DFT results

- IrP4Rh3S4 (space group #146): SCAN (remark: doubtful: it includes the strain energy of another functional's geometry) ΔH_mix relative to IrPS (P213) and RhPS (P213) -0.749 meV/atom
- IrP2RhS2 (space group #4): SCAN (remark: doubtful: it includes the strain energy of another functional's geometry) ΔH_mix relative to IrPS (P213) and RhPS (P213) -0.891 meV/atom